With HSE06, we obtain for an interstitial Ta atom in ZrSiO4 (I41/amd, tetragonal) (remark: a lower state may be missing; spin-orbit coupling matters here, and is left out; less sure for a partly filled d or f shell; the carriers may be the host's own; a charge may not be stable; the host's gap may be too narrow; this method missed its lab check) a transition level above valence band (-2/-3) of 6.03 eV and a transition level below conduction band (-2/-3) of 0.43 eV.
With DD-RSH-CAM, we obtain for Mn incorporated on the Hf sublattice in HfZrO4 (P21, monoclinic) (ordered alloy) (remark: less sure for a partly filled d or f shell; a charge may not be stable; this method missed its lab check) a transition level above valence band (+1/0) of 1.76 eV, a transition level below conduction band (+1/0) of 4.96 eV, a transition level above valence band (0/-1) of 1.77 eV and a transition level below conduction band (0/-1) of 4.95 eV.
Calculations on a vacancy–Hf defect pair (V_N–Hf_Si) in beta-Si3N4 (P63/m, hexagonal) (N site with Si coordination number 3 and average bond distance 1.74 Å, supercell moment 0 μB for charge -1, 1 μB for charge -2, metastable atomic arrangement for charge -1) with r²SCAN (remark: this method missed its lab check) yield a transition level above valence band (-1/-2) of 3.91 eV and a transition level below conduction band (-1/-2) of 1.08 eV.
Calculations on a Si–Mg defect pair (Si_C–Mg_Si) in 4H-SiC (Si at the h site, C at the k site, total moment 1 μB for q = +1 and 0 μB for q = 0, metastable geometry for q = 0) with r²SCAN (remark: it has rearranged away from the named sites; one charge is never the lowest (negative U); this method missed its lab check) yield a transition level above valence band (+1/0) of 0.49 eV and a transition level below conduction band (+1/0) of 2.12 eV.
With r²SCAN+rVV10 on r²SCAN geometries, we obtain for tungsten interstitial in amorphous Si4O5N2 (average of the lowest-energy sites of the cells) (remark: not checked against measurements; a learned potential made the glass) a transition level above valence band (+3/+2) of 0.00 eV, a transition level above valence band (+2/+1) of 1.01 eV and a transition level above valence band (+1/0) of 1.85 eV.
With HSE06, we obtain for a P–Ca defect pair (P_N–Ca_Ga) in GaN (spin state with total moment 0 μB for defect charge +3 and 1 μB for defect charge +2, metastable form of the defect at charge +2) (remark: it has rearranged away from the named sites; one charge is never the lowest (negative U); the same atoms are lower as another defect) a transition level above valence band (+3/+2) of 0.75 eV and a transition level below conduction band (+3/+2) of 2.46 eV.
Calculations on Pd incorporated on the Al sublattice in GaAl3P4 (P-43m, cubic) (ordered alloy) with r²SCAN with HSE06 band edges (remark: less sure for a partly filled d or f shell) yield a transition level above valence band (+1/0) of 0.57 eV, a transition level below conduction band (+1/0) of 1.74 eV, a transition level above valence band (0/-1) of 1.19 eV, a transition level below conduction band (0/-1) of 1.12 eV, a transition level above valence band (-1/-2) of 1.94 eV and a transition level below conduction band (-1/-2) of 0.37 eV.
With r²SCAN+rVV10 with HSE06 band edges, we obtain for Na incorporated on the Ga sublattice in GaAlSb2 (P-4m2, tetragonal) (ordered alloy) (remark: spin-orbit coupling matters here, and is left out) a transition level above valence band (-1/-2) of 0.39 eV and a transition level below conduction band (-1/-2) of 0.70 eV.
Calculations on Si on S's site in Zn4SeS3 (P-43m) (an ordered alloy) with DD-RSH-CAM (remark: a charge may not be stable) yield a transition level above valence band (+2/+1) of 1.13 eV, a transition level below conduction band (+2/+1) of 2.58 eV, a transition level above valence band (+1/0) of 1.16 eV and a transition level below conduction band (+1/0) of 2.55 eV.
With G0W0 from r²SCAN + r²SCAN relaxation energies, we obtain for Ir incorporated on the Bi sublattice in orthorhombic SrBi2Ta2O9 (Cmc21, orthorhombic) (remark: spin-orbit coupling matters here, and is left out; less sure for a partly filled d or f shell; the host's gap is unsure; not converged with the cell's size; not checked against measurements) a transition level above valence band (+1/0) of 2.02 eV.
With r²SCAN, we obtain for a N–C defect pair (N_O–C_N) in Si2N2O (Cmc21, orthorhombic) (lowest formation energy configuration for each q) (remark: its two charges lie on unlike sites or axes; not checked against measurements) a transition level above valence band (0/-1) of 1.39 eV, a pressure coefficient of the transition level's height above the valence band (0/-1) of 59 meV/GPa and a pressure coefficient of the transition level's depth below the conduction band (0/-1) of 8 meV/GPa.
Calculations on an adatom of Ni on free-standing monolayer MoS2 (2H) under 2% biaxial tension with dielectric-dependent range-separated hybrid r²SCAN (remark: such values missed their lab check) yield a transition level above valence band (+1/0) of 0.49 eV, a transition level below conduction band (+1/0) of 1.74 eV and a transition level relative to the vacuum level (+1/0) of -6.01 eV.
With HSE06, we obtain for an O–W defect pair (O_i–W_In) in InGaZnO4 (P2/m, monoclinic) (ordered cation arrangement, at the In site with 6 O nearest neighbours, mean distance 2.19 Å, net magnetization 0 μB in charge state +3 and 1 μB in charge state +2, metastable structure in charge state +2) (remark: one charge is never the lowest (negative U)) a transition level above valence band (+3/+2) of 2.16 eV and a transition level below conduction band (+3/+2) of 0.86 eV.
Calculations on Pd incorporated on the Al sublattice in InAl3P4 (P-43m, cubic) (ordered alloy) with r²SCAN with HSE06 band edges (remark: less sure for a partly filled d or f shell; a charge may not be stable; the host's gap may be too narrow) yield a transition level above valence band (+2/+1) of 0.01 eV and a transition level below conduction band (+2/+1) of 2.39 eV.
With HSE06, we obtain for vanadium incorporated on the W sublattice in WO3 (P21/c, monoclinic) (remark: less sure for a partly filled d or f shell; the host's gap is unsure; this method missed its lab check) a transition level above valence band (+3/+2) of 0.85 eV and a transition level below conduction band (+3/+2) of 2.31 eV.
With HISS, we obtain for a H–C defect pair (H_i–C_i) in diamond (C) (overall spin moment 0 μB when the defect charge is +1, 1 μB when it is 0) (remark: this method missed its lab check) a transition level above valence band (+1/0) of 1.30 eV and a transition level below conduction band (+1/0) of 4.72 eV.
With G0W0 from r²SCAN + r²SCAN relaxation energies, we obtain for Pt on La's site in rhombohedral LaAlO3 (R-3c) (remark: spin-orbit coupling matters here, and is left out; less sure for a partly filled d or f shell; r2SCAN misplaces the host's 4f levels; the host's gap may be too narrow; not converged with the cell's size; not checked against measurements) a transition level above valence band (+1/0) of 1.39 eV, a transition level above valence band (0/-1) of 2.70 eV, a transition level above valence band (-1/-2) of 3.38 eV and a transition level above valence band (-2/-3) of 4.71 eV.
Calculations on an interstitial Cu atom in Al8SbAs7 (F-43m, cubic) (ordered alloy) with HSE06 + a hydrogenic model with r²SCAN's band mass (remark: a lower state may be missing; less sure for a partly filled d or f shell; this method missed its lab check) yield a transition level above valence band (+1/0) of 1.63 eV and a transition level below conduction band (+1/0) of 0.03 eV.
With DD-r²SCAN, we obtain for an O self-interstitial in HfO2 (Pca21, orthorhombic) (overall spin moment 1 μB when the defect charge is -1, 0 μB when it is -2) (remark: one charge is never the lowest (negative U)) a transition level above valence band (-1/-2) of 2.26 eV and a transition level below conduction band (-1/-2) of 4.62 eV.
With HSE06, we obtain for Pt incorporated on the Ga sublattice in Ga3AlP4 (P-43m, cubic) (ordered alloy) (remark: spin-orbit coupling matters here, and is left out; less sure for a partly filled d or f shell; a charge may not be stable) a transition level above valence band (-2/-3) of 2.25 eV and a transition level below conduction band (-2/-3) of 0.03 eV.
Calculations on Ti on W's site in free-standing monolayer WS2 (2H) under 2% biaxial compression with HSE06 (remark: such values missed their lab check) yield a transition level above valence band (0/-1) of 0.84 eV, a transition level below conduction band (0/-1) of 1.71 eV, a transition level relative to the vacuum level (0/-1) of -5.19 eV, a transition level above valence band (-1/-2) of 1.84 eV, a transition level below conduction band (-1/-2) of 0.71 eV and a transition level relative to the vacuum level (-1/-2) of -4.19 eV.
Calculations on Au on Ba's site in rhombohedral BaTiO3 (R3m) with HSE06 (remark: spin-orbit coupling matters here, and is left out; less sure for a partly filled d or f shell; the host's gap is unsure) yield a transition level above valence band (+1/-1) of 2.05 eV and a transition level below conduction band (+1/-1) of 2.11 eV.
Calculations on a Li–B defect pair (Li_Mg–B_Mg) in MgO (lowest formation energy configuration for each q) with DD-r²SCAN (remark: not checked against measurements) yield a transition level above valence band (0/-1) of 7.45 eV, a pressure coefficient of the transition level's height above the valence band (0/-1) of 4 meV/GPa and a pressure coefficient of the transition level's depth below the conduction band (0/-1) of 61 meV/GPa.
With HSE06, we obtain for Pb incorporated on the Mg sublattice in MgZnO2 (Pmc21, orthorhombic) (ordered alloy) (remark: spin-orbit coupling matters here, and is left out; the host's gap may be too narrow) a transition level above valence band (+2/+1) of 1.52 eV, a transition level below conduction band (+2/+1) of 2.35 eV, a transition level above valence band (+1/0) of 2.00 eV and a transition level below conduction band (+1/0) of 1.86 eV.
Calculations on Al incorporated on the Sn sublattice in rutile SnO2 (overall spin moment 1 μB when the defect charge is 0, 0 μB when it is -1) with r²SCAN (remark: this method missed its lab check) yield a transition level above valence band (0/-1) of 0.20 eV and a transition level below conduction band (0/-1) of 1.58 eV.
Calculations on Sn-site Al in free-standing SnO single layer with rev-vdW-DF2 (remark: the same atoms are lower as another defect; such values missed their lab check) yield a transition level above valence band (0/-1) of 2.40 eV, a transition level below conduction band (0/-1) of 0.64 eV and a transition level relative to the vacuum level (0/-1) of -3.18 eV.
With HSE06, we obtain for interstitial Co in γ-InSe (R3m) (remark: a lower state may be missing; less sure for a partly filled d or f shell; a charge may not be stable; this method missed its lab check) a transition level above valence band (+2/+1) of 0.06 eV and a transition level below conduction band (+2/+1) of 1.08 eV.
Calculations on Bi on S's site in zinc-blende CdS (F-43m) with G0W0 from r²SCAN + r²SCAN relaxation energies (remark: spin-orbit coupling matters here, and is left out; not converged with the cell's size; not checked against measurements) yield a transition level above valence band (0/-1) of 1.77 eV.
Calculations on an interstitial Ti atom in zinc blende ZnS with G0W0 from r²SCAN + r²SCAN relaxation energies (remark: a lower state may be missing; less sure for a partly filled d or f shell; an unsure finite-size correction; the host's gap may be too narrow; not converged with the cell's size; not checked against measurements) yield a transition level above valence band (+4/+3) of 0.61 eV.
With DD-r²SCAN, we obtain for a Ni–Zn defect pair (Ni_i–Zn_Si) in Si (lowest formation energy configuration for each q) (remark: the spin is unsure) a transition level above valence band (0/-1) of 0.58 eV, a pressure coefficient of the transition level's height above the valence band (0/-1) of 16 meV/GPa and a pressure coefficient of the transition level's depth below the conduction band (0/-1) of -33 meV/GPa.
Calculations on an oxygen–indium divacancy (V_O–V_In) in bixbyite In2O3 (Ia-3, cubic) (In site, CN = 6 (O), d_avg = 2.19 Å, M = 2 μB (q = +3), 1 μB (q = +2)) with r²SCAN (remark: the same atoms are lower as another defect; one charge would lose its carrier to a band; the host itself traps this carrier about as well; this method missed its lab check) yield a transition level above valence band (+3/+2) of -0.30 eV and a transition level below conduction band (+3/+2) of 1.96 eV.
Calculations on F on O's site next to a vacancy of O in α-quartz SiO2 (P3221) (net spin 1 μB at charge 0 and 0 μB at charge -1, in a metastable form at charge -1) with HISS (remark: this method missed its lab check) yield a transition level above valence band (0/-1) of 7.07 eV and a transition level below conduction band (0/-1) of 1.90 eV.